r²SCAN+SOC gives niobium on the tantalum site (NbTa) in Ta2Pd3 (I4/mmm) (on 1 of 10 sublattice sites) an average DOS within approximately ±0.4 eV of the Fermi level of 0.662 states/eV per atom. MS1 gives LaCu2Zn2 (I4/mmm) an average DOS within approximately ±0.4 eV of the Fermi level of 0.618 states/eV per atom. LDA gives Sc4FeTe (C2/c) an average DOS within approximately ±0.4 eV of the Fermi level of 0.944 states/eV per atom. HSE06 predicts that scandium on the platinum site (ScPt) in PtCu3 (Pm-3m) (on 1 of 8 sublattice sites) has an average DOS within approximately ±0.4 eV of the Fermi level of 0.244 states/eV per atom.